| compound | symmetry | functional | lowest q = 0 optical phonon frequency ν_opt (minus sign if imaginary) [1/cm] |
|---|---|---|---|
| Ta₃Mo₂Rh | Cmmm | PBEsol | 102.0 |
| CsSrBi | P4/nmm | PBEsol | 32.56 |
| Sb₆SSe₃Te₅ | Cm | SevenNet-0+D3(BJ) (machine-learned potential) | 31.62 |
| Ba₈AuIn₂ | C2/m | PBEsol | 24.02 |
| Y₂ScAg | P4/mmm | SevenNet-0 (machine-learned potential) | 71.05 |
| Ba₂SeH₂ | P3̄m1 | PET-OMat-S (machine-learned potential) | 68.07 |
| PdNi₃ | C2/m | PET-OMat-S (machine-learned potential) | 132.1 |
| TiRhCu | I4mm | PET-OMat-S (machine-learned potential) | 161.0 |